- LaTa2Ge2 (I4/mmm): GGA-PBEsol cell volume per atom 20.1 A^3/atom